Calculated properties

At the PBEsol level, the (110) surface of Ti5WMn4 [P4/mmm] (8.4 Å film) shows a mean distance to the nearest neighbour of 2.495 Å, a distance between the film's outermost nuclei of 6.412 Å and a shortest distance between two atoms of 2.439 Å. At the r²SCAN level, the (110) facet of Sc3ZnN [Cmcm, #63] (6.3 Å film) shows a mean distance to the nearest neighbour of 2.226 Å, a distance between the film's outermost nuclei of 5.298 Å and a shortest distance between two atoms of 2.073 Å. At the HSE06 level, the (111) facet of Cs2MnBr6 [Fm-3m, #225] (12.2 Å film) shows a mean distance to the nearest neighbour of 2.763 Å, a distance between the film's outermost nuclei of 9.172 Å and a shortest distance between two atoms of 2.461 Å. At the PBEsol level, a (010) surface slab of Bi5Sb7 (about 13 Å thick ({11-20} on the underlying hexagonal axes), with P for the outermost Sb) shows a mean distance to the nearest neighbour of 2.794 Å, a height between the outermost atoms of 10.50 Å and a distance from a replaced site to the nearest atom of the rest of the film of 2.597 Å. At the HSE06 level, the (11-20) facet of ordered Cd0.4Zn0.6S0.4Te0.6 [R3m, #160] (6.3 Å film) shows a mean distance to the nearest neighbour of 2.497 Å, a distance between the film's outermost nuclei of 5.074 Å and a shortest distance between two atoms of 2.269 Å. According to r²SCAN, the (10-10) facet of Ti2TaRu6Al3 [P-3m1, #164] (7.4 Å film) has a mean distance to the nearest neighbour of 2.516 Å, a distance between the film's outermost nuclei of 6.084 Å and a shortest distance between two atoms of 2.405 Å. At the r²SCAN level, the (110) facet of Y5NiSe4 [I4/m, #87] (12.6 Å film) shows a mean distance to the nearest neighbour of 2.732 Å, a distance between the film's outermost nuclei of 11.72 Å and a shortest distance between two atoms of 2.503 Å. At the HSE06 level, the (10-11) surface of YLuO3 [R-3] (9.3 Å film) shows a mean distance to the nearest neighbour of 2.128 Å, a distance between the film's outermost nuclei of 8.655 Å and a shortest distance between two atoms of 2.054 Å. According to PBEsol, a (110) film of Ti4CuZn (about 10 Å thick, with Ni for the outermost Cu) has a mean distance to the nearest neighbour of 2.622 Å, a height between the outermost atoms of 8.143 Å and a distance from a replaced site to the nearest atom of the rest of the film of 2.451 Å. At the r²SCAN level, the (110) facet of In6HgTe4 [P-1, #2] (8.1 Å film) shows a mean distance to the nearest neighbour of 2.936 Å, a distance between the film's outermost nuclei of 7.683 Å and a shortest distance between two atoms of 2.784 Å. According to r²SCAN, the (11-20) facet of Ni2AgAl3 [P3m1, #156] (5.6 Å film) has a mean distance to the nearest neighbour of 2.394 Å, a distance between the film's outermost nuclei of 4.315 Å and a shortest distance between two atoms of 2.284 Å. At the PBEsol level, the (001) facet of ZnInGa [C2/m, #12] (6.0 Å film) shows a mean distance to the nearest neighbour of 2.665 Å, a distance between the film's outermost nuclei of 4.767 Å and a shortest distance between two atoms of 2.594 Å. At the r²SCAN level, the (010) facet of Y2Ni2Ga [Immm, #71] (7.9 Å film) shows a mean distance to the nearest neighbour of 2.534 Å, a distance between the film's outermost nuclei of 7.089 Å and a shortest distance between two atoms of 2.211 Å. According to r²SCAN, the (010) surface of Mg5Rh6Sn [Cmmm] (13.1 Å film) has a mean distance to the nearest neighbour of 2.660 Å, a distance between the film's outermost nuclei of 11.26 Å and a shortest distance between two atoms of 2.616 Å. According to r²SCAN, the (100) facet of Zr5Cu2Al [I4/mmm, #139] (8.6 Å film) has a mean distance to the nearest neighbour of 2.739 Å, a distance between the film's outermost nuclei of 6.612 Å and a shortest distance between two atoms of 2.617 Å. According to r²SCAN, the (110) facet of RhPt5Pd4 [P4/mmm, #123] (7.8 Å film) has a mean distance to the nearest neighbour of 2.700 Å, a distance between the film's outermost nuclei of 5.964 Å and a shortest distance between two atoms of 2.648 Å. At the HSE06 level, the (110) facet of Cs2RbAsF6 [Fm-3m, #225] (6.6 Å film) shows a mean distance to the nearest neighbour of 2.316 Å, a distance between the film's outermost nuclei of 5.700 Å and a shortest distance between two atoms of 1.785 Å. At the r²SCAN level, the (11-20) surface of Ba3Au [R-3m] (9.2 Å film) shows a mean distance to the nearest neighbour of 3.532 Å, a distance between the film's outermost nuclei of 7.014 Å and a shortest distance between two atoms of 3.208 Å. According to r2SCAN+rVV10, a two-dimensional crystal of MnTeMoO6 [P21212, #18] (1 layer) (remark: not the ground state) has a mean distance to the nearest neighbour of 1.849 Å, a height between the outermost atoms of 7.633 Å, a lattice constant a of 5.060 Å and a lattice constant b of 5.298 Å. According to r²SCAN, the (110) facet of TiHfCN [P4/mmm, #123] (4.4 Å film) has a mean distance to the nearest neighbour of 2.129 Å, a distance between the film's outermost nuclei of 2.382 Å and a shortest distance between two atoms of 2.115 Å. At the HSE06 level, the (100) surface of Cd3Zn2S3Te2 [I-4m2] (4.2 Å film) shows a mean distance to the nearest neighbour of 2.432 Å, a distance between the film's outermost nuclei of 4.894 Å and a shortest distance between two atoms of 2.250 Å. According to r²SCAN, the (010) facet of MoIr5 [C2/m, #12] (3.8 Å film) has a mean distance to the nearest neighbour of 2.533 Å, a distance between the film's outermost nuclei of 1.760 Å and a shortest distance between two atoms of 2.521 Å. At the r²SCAN level, the (110) facet of Y2ScZn [P4mm, #99] (7.3 Å film) shows a mean distance to the nearest neighbour of 2.988 Å, a distance between the film's outermost nuclei of 5.018 Å and a shortest distance between two atoms of 2.750 Å. At the r2SCAN+D3(BJ) level, a two-dimensional crystal of KOsOBr4 [C2/m, #12] (1 layer) shows a mean distance to the nearest neighbour of 2.435 Å, a height between the outermost atoms of 3.590 Å, a lattice constant a of 3.672 Å and a lattice constant b of 7.725 Å. According to HSE06, the (010) facet of SrFeO2Cl [C2/m, #12] (7.8 Å film) (remark: not the ground state) has a mean distance to the nearest neighbour of 2.204 Å, a distance between the film's outermost nuclei of 6.273 Å and a shortest distance between two atoms of 1.860 Å. According to r²SCAN, the (100) facet of Zr3B4 [Immm, #71] (8.0 Å film) has a mean distance to the nearest neighbour of 2.081 Å, a distance between the film's outermost nuclei of 6.636 Å and a shortest distance between two atoms of 1.741 Å. At the r²SCAN level, the (110) facet of ordered Ta0.5Nb0.5W0.5Mo0.5 [F-43m, #216] (6.8 Å film) shows a mean distance to the nearest neighbour of 2.757 Å, a distance between the film's outermost nuclei of 4.506 Å and a shortest distance between two atoms of 2.746 Å. At the r²SCAN level, the (110) surface of RhGaSb [F-43m] (4.3 Å film) shows a mean distance to the nearest neighbour of 2.458 Å, a distance between the film's outermost nuclei of 2.830 Å and a shortest distance between two atoms of 2.358 Å. At the r²SCAN level, the (100) facet of TiFePt2 [I4/mmm, #139] (7.7 Å film) (remark: doubtful) shows a mean distance to the nearest neighbour of 2.675 Å, a distance between the film's outermost nuclei of 6.021 Å and a shortest distance between two atoms of 2.646 Å. According to r²SCAN, the (11-20) facet of VTlF2 [R-3m, #166] (8.2 Å film) has a mean distance to the nearest neighbour of 2.328 Å, a distance between the film's outermost nuclei of 6.464 Å and a shortest distance between two atoms of 1.994 Å. At the r2SCAN+D3(BJ) level, a two-dimensional crystal of HfZrVS6 [R3, #146] (1 layer) shows a mean distance to the nearest neighbour of 2.445 Å, a height between the outermost atoms of 2.856 Å and a lattice constant a of 6.143 Å. At the r²SCAN level, the (001) surface of TiVSn [I4/mmm] (14.3 Å film) shows a mean distance to the nearest neighbour of 2.726 Å, a distance between the film's outermost nuclei of 11.44 Å and a shortest distance between two atoms of 2.720 Å.